Computed values

crystal  space group  case  theory  remark  result
InB2N3  P63/m  -  optB88-vdW  -  V/N 11.3 Å³/atom
NbNO2F6  C2/m  external pressure of 1 GPa  r²SCAN+D3(BJ)  -  calculated band-gap energy 4.25 eV
Pd7AuAl8  Cm  -  DFT-r2SCAN  -  a-axis lattice constant 12.02 Å; b lattice parameter 6.254 Å; c-axis lattice parameter 8.919 Å; density ρ 7.746 g/cc; mean distance to the closest neighbouring atom 2.533 Å; conventional unit cell angle β 132.2 degrees
BaCu2O2  I41/amd  -  DFT-HSE06  -  calculated band-gap energy 2.73 eV
BaZn2Bi2  I4/mmm  +1% uniaxial strain along [110]  DFT-r2SCAN  -  density of states within about 0.2 eV of the Fermi energy 0.235 states/eV per atom
V2SnS4Se2  P3m1  -  rev-vdW-DF2  -  E_f -0.61 eV/atom
Hf5Au3  P4/mmm  -  PET-OMat-S (machine-learned potential)  without LO-TO splitting  highest-frequency Γ mode without LO–TO splitting 157 cm^-1
CsPbCO3H  P-6m2  at 1.5 GPa  GLLB-SC  doubtful  conduction-band effective mass 0.25 mₑ
Ti3Rh2Cu  P-3m1  -  BLYP  -  calculated band-gap energy 0.00 eV
rock-salt NbC  Fm-3m  -  WC  -  density of states within about 0.2 eV of the Fermi energy 0.361 states/eV per atom; average Fermi velocity 8.155 10⁵ m/s
HfVSe3Te  Pm  -  HSE03  -  calculated band-gap energy 0.00 eV
Mn3PdNi4  I4/mmm  -  DFT-PBEsol  -  net magnetic moment μ 0.65 μB/atom